First-principles data

According to transition-state theory on ωB97M-V//r²SCAN+rVV10, the etch step (*Si)SiF3 + HF(g) → *SiH + SiF4(g) (HF breaking the last Si-Si back bond; once the site has reacted with 2 HF) on H-terminated Si(111) with one H per top-layer Si atom (1.15 nm² supercell) (remark: r2SCAN+rVV10 missed its lab check on barriers) has a log10 of the rate of passing over the activation barrier in s⁻¹ per available site, gas reactant at 1 Torr, 25 °C of -22.1, a log10 of the rate of passing over the activation barrier in s⁻¹ per available site, gas reactant at 1 Torr, 250 °C of -11.6, a log10 of the rate of passing over the activation barrier in s⁻¹ per available site, gas reactant at 1 Torr, 600 °C of -5.8, a common logarithm of the elementary-step rate constant in s⁻¹ at 25 °C, referenced to the adsorbed state of -16.2 and a common logarithm of the elementary-step rate constant in s⁻¹ at 250 °C, referenced to the adsorbed state of -4.4.